Simulation summary

monoclinic barium silver nickel fluoride (Ba2AgNi3F12) (space group C2/m) by r2SCAN+U shifted to the HSE06 gap → calculated excess of the optical onset over the energy gap 0.08 eV, direct-transition absorption onset at α = 10 × 10⁴ cm⁻¹ 4.80 eV, α_direct at λ = 589 nm 1.6 per μm, ideal solar cell efficiency for a 0.5 μm thick absorber with direct absorption only 19.2 %